DFT results

| formula | space group | case | theory | remark | result |
|---|---|---|---|---|---|
| SiH(NMe2)3 adsorbed on bare Pt(111) | - | coverage 0.94 per nm², reacted: split into SiC6H18N3 (on Pt) and H (on Pt), 1 Si-H bond opened | rev-vdW-DF2 | the same calculation in r2SCAN+rVV10 missed its lab check; other products may be lower | energy of reactive adsorption from the gas phase, negative for exothermic adsorption -2.99 eV |
| amorphous multicomponent oxide with In, Ga and Zn cations in a mole ratio of 1:1:4 | - | O atom (bonded to 1 In, 2 Ga and 1 Zn at 1.91 to 2.31 Å), defect-free, quenched sample 2 | r²SCAN with semicore states | such values missed their lab check; a learned potential made the glass | electric quadrupole coupling constant C_Q of the O-17 nucleus -2.70 MHz |
| Langmuir–Hinshelwood step SiN(CH$_{3}$)$_{2}$* + H* → HN(CH$_{3}$)$_{2}$* + Si* on Si-terminated NbSi$_{2}$(10$\bar{1}$2) | - | - | harmonic transition-state theory on RPBE//rev-vdW-DF2 | the saddle is only one stage's, and another may be higher; DFT didn't follow the whole path | log10 of the forward rate constant in site⁻¹ s⁻¹ at 200 °C and unit coverages -2.6; log10 of the forward rate constant in site⁻¹ s⁻¹ at 300 °C and unit coverages 0.0; log10 of the forward rate constant in site⁻¹ s⁻¹ at 400 °C and unit coverages 1.8; common logarithm of the rate constant of the back reaction in s⁻¹ per site, at 300 °C and unit coverages 6.3 |
| otherwise H-covered Si(001)-2×1 | - | band of the antisymmetric Si-H stretch of SiH2 bonded to Cl and Ge (one mode per cell) at the reacting site after the step SiH2Cl2(g) → SiH2Cl* + Cl* (at the two atoms of one dimer (bare Si and bare Ge)), 2.4 nm² cell | PBEsol | the product may have lower forms | average interatomic distance in the bonds that stretch 1.498 Å |
| an extra O atom in amorphous TaC | - | mean over cells | r²SCAN on a learned potential's geometries | a learned potential made the glass | mean hop length along the easiest endless path 1.4 Å |
| a-InGaZnO$_{4}$ (low density, 5.53 g/cc) | - | Zn atom (with a share of the trapped electrons; neighbours O at 1.96 and 2.01 Å; nearest metal Ga at 2.51 Å; 1.53 Å from the defect) at an O vacancy (charge 0; the missing O was bonded to 1 In, 2 Ga and 1 Zn; nearest metals Zn at 1.5 Å, Ga at 1.7 Å, Ga at 2.3 Å, In at 2.4 Å and Ga at 3.7 Å) | r²SCAN ΔSCF | not checked against measurements; a learned potential made the glass | ΔE$_{B}$(Zn 2p) with respect to the pristine-film Zn average 0.21 eV |
| amorphous Ga-Zn oxide (Ga:Zn = 1:2) | - | O atom (bonded to 2 Ga and 1 Zn at 1.83 to 1.99 Å), defect-free, quenched sample 2 | r²SCAN | such values missed their lab check; a learned potential made the glass | electric quadrupole coupling constant C_Q of the O-17 nucleus 4.34 MHz; EFG asymmetry parameter η 0.40 |
| the gas-phase dissociative ionization e⁻ + SiH2(OH) → SiH(OH) + H⁺ + 2 e⁻ | - | - | B2GP-PLYP-D3(BJ)//ωB97X-D3(BJ) | not checked against measurements | thermodynamic threshold energy at 0 K 15.95 eV |
| Al_4 cluster on monolayer WS$_{2}$ | - | lowest heaped or upright form | r²SCAN+rVV10 | - | shortest Al-Al bond length in the cluster 2.48 Å; d$_{min}$ to surface S 2.41 Å; net Bader charge of the cluster 1.18 e; μ$_{spin}$(cluster), Hirshfeld 0.0 Bohr magnetons; cluster adhesion energy referenced to the unrelaxed gas-phase cluster in its supported shape (positive means bound) 1.39 eV |
| amorphous Ga-Zn oxide (Ga:Zn = 5:1) | - | Ga atom (bonded to 4 O at 1.79 to 1.98 Å), defect-free, quenched sample 1 | LAK on r²SCAN geometries | such values missed their lab check; a learned potential made the glass | gallium-71 quadrupolar coupling C_Q 27.0 MHz |
| zinc-blende SiGe | F-43m | interstitial H, an ordered alloy, charge 0, spin 1/2, about C3v symmetry, nucleus: Si with 1 H at 1.58 Å and 4 Ge at 2.39 to 2.75 Å, 2.75 Å from the atom with the most spin | DD-PBE0 on HSE06 geometries | this charge is never the stable one; probably depends on the cell's size; sensitive to the k-mesh; rough, as it's sensitive to the k-mesh; the isotropic part lacks core polarization | ²⁹Si isotropic hyperfine coupling constant -5.20 MHz; ²⁹Si dipolar hyperfine coupling T (A∥ = a$_{iso}$ + 2T) 0.30 MHz |
| Ti replacing Hf near the interface of an amorphous HfO$_{2}$ layer on amorphous SiO$_{2}$ | - | 0.4 Å into the amorphous HfO2 from interface 2, at a site bonded to 7 O | HSE06 | one site in one model; a metastable level; the glass itself may hold the carrier; not converged with the cell's size; this method missed its lab check | E(-1/-2) − E$_{V}$, with E$_{V}$ of amorphous HfO$_{2}$ 4.68 eV; trap level (-1/-2) below E$_{C}$ of a-HfO$_{2}$ 0.87 eV; E(-1/-2) − E$_{V}$, with E$_{V}$ of amorphous SiO$_{2}$ 5.15 eV; trap level (-1/-2) below E$_{C}$ of a-SiO$_{2}$ 2.32 eV |
| gas-phase reaction Ru(dmpd)2 → Ru(CH3C(CH2)CHC(CH2)CH2) + CH3C(CH2)CH2C(CH2)CH3 | - | dmpd: 2,4-dimethylpentadienyl | r²SCAN-D4//PBE0-D3(BJ) | not checked against measurements | ΔH$_{rxn}$ at 298 K 413.1 kJ mol⁻¹ |
| polar o-phase Hf$_{0.5}$Zr$_{0.5}$O$_{2}$ (Pca2_1) doped with Ca on 3.12% of cation sites, with 1.56% of the O sites vacant for charge compensation and a further 1.56% vacant uncompensated | - | stress-free, one quasi-random Zr16Hf15CaO62 cell, uniform polarization reversal with the polar and spacer layers swapping roles | r²SCAN+rVV10 | not checked against measurements | transition-state energy for polarization switching, relative to the initial polar state 52.4 meV per formula unit; energy of the polarization-reversed state with respect to the starting state, for a fixed dopant arrangement 22.5 meV per formula unit; ½ΔP on switching, c-axis component 48.4 μC cm⁻² |
| Ge(100)-(2×1):H with one H bonded to each Ge of every dimer | - | band of the antisymmetric C-H stretch of CH3 bonded to Si (6 modes per cell) at the reacting site after the step Ge-H* + SiMe3(NMe2) → Ge-SiMe3* + HNMe2, 1.3 nm² cell | PBEsol | the product may have lower forms | intensity-weighted harmonic frequency ΣI_iω_i/ΣI_i 3030 1/cm |
| dissociative (e,2e) reaction of gas-phase TeOBr leading to neutral TeO and the Br⁺ ion | - | - | B2GP-PLYP-D3(BJ)//ωB97X-D3(BJ) | not checked against measurements | thermodynamic threshold energy at 0 K 13.60 eV |
| gas-phase reaction P(NMe2) → P + NMe2 | - | - | PBE0-D3(BJ) | not checked against measurements | bond dissociation enthalpy at 298 K 277.4 kJ mol⁻¹; entropy change of the reaction at 298 K and 1 bar 144 J/(mol K) |
| rutile TiO2 | P42/mnm | Cu on Ti's site, charge 0, spin 3/2, about C1 symmetry, nucleus: O with 1 Cu at 1.97 Å and 2 Ti at 2.14 to 2.17 Å, 1.97 Å from the atom with the most spin | r²SCAN on HSE06 geometries | a lower, rearranged state exists; in a test radical the isotropic part was over 25% off the all-electron value | isotropic part of the ¹⁷O hyperfine tensor -47.7 MHz; b(¹⁷O) in A∥ = a + 2b -35.0 MHz |
| Zn-Nb co-doped wurtzite GaN with 16.7% Zn and 8.33% Nb on the cation sites | - | stress-free, one quasi-random Ga36Zn8Nb4N48 cell | PBEsol | not checked against measurements | piezoelectrically stiffened longitudinal sound velocity along the c axis 7.38 km/s |
| solid Al2(OtBu)6 | - | molecular crystal, space group P-1, 1 formula unit per primitive cell, hypothetical packing copied from the In analogue, an ordered model of a disordered crystal | rev-vdW-DF2 | - | mean bond length ⟨d(Al–O)⟩ 1.780 Å; shortest intermolecular hydrogen–hydrogen contact distance 2.21 Å; closest intermolecular C···H contact 2.85 Å; shortest intermolecular carbon–carbon contact distance 3.72 Å |
| Ge-H bond oxidation by aqueous HO$_{2}$⁻ (SiGe cluster model GeH(SiH$_{3}$)F-H) | - | 3 further explicit waters, etchant at 1 mol/L, multistep oxidation | ωB97M-V/C-PCM//B3LYP-D4 | this method missed its lab check; probably too high, as this functional overestimates saddles with a long O-O bond; ωB97M-V's barriers for Ge and SiGe are far above those from measured etch rates | Gibbs free energy barrier at 25 °C (largest rise from the reactants or any preceding minimum) 122.7 kJ mol⁻¹; log10 of the Eyring rate constant per bond (s⁻¹) at 25 °C and 1 M etchant -8.7 |
| amorphous indium gallium zinc oxide (In:Ga:Zn = 10:1:1 in atomic ratio) with interstitial hydrogen | - | charge +1, as a hydroxyl whose O is bonded to In at 2.07 Å, In at 2.26 Å, with the next O 1.75 Å from H | r²SCAN | a learned potential made the glass; this method's wavenumbers just missed their lab check | ω(O-H), harmonic stretch 3332 1/cm; O–H bond length 0.984 Å; net charge on H by Bader partitioning 0.61 e |
| beta-silicon nitride | P6$_{3}$/m, #176 | Pd$_\text{Si}$, in its lowest form at each charge | HSE06 | the spin is unsure; the supercell may bias an open shell's anisotropy; not checked against measurements | minimum principal component of the elastic dipole tensor for q = 0 (positive = expansive) 4.1 eV; second-largest principal component of the elastic dipole tensor for charge state 0 (positive if the defect expands the lattice) 14.0 eV; highest principal component of the elastic dipole tensor, P$_{max}$ (charge state 0, positive for expansion of the host) 19.1 eV |
| BeO (beryllium oxide) | P6$_{3}$mc, #186 | (0001) intrinsic stacking fault with ...ABABCBCB... stacking, under 2% tensile biaxial strain in the plane, repeated every 50 Å | r²SCAN | not checked against measurements | calculated band gap of the unfaulted crystal 8.113 eV |